First-principles data

Compound	Case	Method	Remark	Result
TiO2(001) (anatase, hydroxylated, terminal OH at 4.7 nm⁻²)	surface Ti atom (bonded to 5 O, and to O of the adsorbate; 1.6 Å below the adsorbate-free surface's top heavy atom) beside intact adsorbed acetylacetone (enol), coverage 0.78 × 10¹⁴ cm⁻²	r2SCAN ΔSCF on r2SCAN+rVV10 geometries	the real surface's full reconstruction is left out; less sure, as electrons probably drifted into a level that the hole pulls down; less sure for a transition metal in a compound	Ti 2p3/2 chemical shift referenced to the substrate's own Ti 2p3/2 line 0.02 eV; Ti 2p3/2 final-state shift vs. the substrate line 0.11 eV
TiN(111), with a full layer of NH in the places of the next N	surface Ti atom (bonded to 3 N, and to N of the adsorbate; 0.7 Å above the adsorbate-free surface's top heavy atom) beside intact adsorbed NH2, coverage 1.08 per nm²	RPBE ΔSCF on r2SCAN+rVV10 geometries	its lab check passed, but had no case like this; an idealized termination; at best metastable, as a reacted form is lower; a bond of the surface opens	Ti 2p3/2 chemical shift referenced to the substrate's own Ti 2p3/2 line 0.71 eV